First-principles data

When the Pt interstitial (Pt_i) in zinc blende GaAs (space group F-43m) (charge +1, spin 1/2, about C1 symmetry, nucleus: Pt with 3 As at 2.36 to 2.62 Å and 3 Ga at 2.43 to 2.73 Å, part of the defect, 2.36 Å from the atom with the most spin) is calculated with PBEsol on HSE06 geometries (remark: transition-metal guests' couplings missed their lab check; the orbital term is left out, and may be large), the axial component (A∥ − A_iso)/2 of the ¹⁹⁵Pt hyperfine tensor is -54.0 MHz.